With ωB97X-D3(BJ), we obtain for the reactant complex of the gas-phase protolysis Ti(N(CH3)2)3Cp + CH3OH → Ti(N(CH3)2)2(CH3O)Cp + HN(CH3)2 (spin multiplicity 1) an interatomic distance R(Ti-N) for the bond cleaved during the reaction of 1.97 Å, a Ti-N Mayer bond order (bond broken by the reaction) of 0.81, an interatomic distance R(H-O) for the bond cleaved during the reaction of 0.98 Å, a H-O Mayer bond order (bond broken by the reaction) of 0.91, a r(Ti–O) for the bond made in the reaction of 3.78 Å and a Mayer bond order for the titanium–oxygen bond established in the course of the reaction of 0.05.

With ωB97X-D3(BJ), we obtain for the reactant complex of the gas-phase ligand exchange Ti(N(CH3)2)4 + AlI3 → Ti(N(CH3)2)3I + Al(N(CH3)2)I2 (spin multiplicity 1) an interatomic distance R(Ti-N) for the bond cleaved during the reaction of 2.14 Å, a Ti-N Mayer bond order (bond broken by the reaction) of 0.51, an interatomic distance R(Al-I) for the bond cleaved during the reaction of 2.50 Å, an Al-I Mayer bond order (bond broken by the reaction) of 1.05, a r(Ti–I) for the bond made in the reaction of 3.94 Å and a Mayer bond order for the titanium–iodine bond established in the course of the reaction of 0.08.

With ωB97X-D3(BJ), we obtain for the transition state of the gas-phase protolysis Ti(N(CH3)2)3Cp + HCOOH → Ti(N(CH3)2)2(HCOO)Cp + HN(CH3)2 (reaction step 2 of 2 on the singlet potential energy surface) an interatomic distance R(Ti-N) for the bond cleaved during the reaction of 2.16 Å, a Ti-N Mayer bond order (bond broken by the reaction) of 0.56, an interatomic distance R(H-O) for the bond cleaved during the reaction of 1.68 Å, a H-O Mayer bond order (bond broken by the reaction) of 0.26, a r(Ti–O) for the bond made in the reaction of 3.12 Å and a Mayer bond order for the titanium–oxygen bond established in the course of the reaction of 0.11.